crystal & symmetry & method & shear modulus [GPa] & Young's modulus [GPa] \\
\hline
Ir$_{2}$RuNi$_{2}$ & C2/m, No. 12 & r2SCAN+rVV10 & 158 & 408 \\
Ga$_{2}$SrO$_{4}$ & P2$_{1}$, No. 4 & DFT (r2SCAN) & 39 & 99 \\
Nb$_{3}$SiC$_{3}$ & P6$_{3}$/mmc, No. 194 & DFT (PBEsol) & 160 & 401 \\
Pb$_{2}$GeO$_{6}$ & P321, No. 150 & DFT (r2SCAN) & 68 & 178 \\
Au$_{2}$FeCoO$_{4}$ & P2/m, No. 10 & r2SCAN+U & 61 & 163 \\
ordered GaAs$_{0.25}$P$_{0.75}$ & P$\bar{4}$3m, No. 215 & DFT (r2SCAN) & 55 & 136 \\
In$_{3}$MgN$_{4}$ & P$\bar{4}$3m, No. 215 & r2SCAN+rVV10 & 38 & 103 \\
Sc$_{2}$GeSe$_{4}$ & R$\bar{3}$m, No. 166 & r2SCAN+rVV10 & 23 & 59 \\